crystal, space group, theory, computed least direct gap [eV], computed band gap with spin-orbit coupling [eV], computed least direct gap with spin-orbit coupling [eV]
K5SnAs3, P21/c, HSE06, 1.30, 1.26, 1.26
Ag₃NbTe₂S₂, "Cmm2, No. 35", HSE06, 2.20, 1.66, 2.11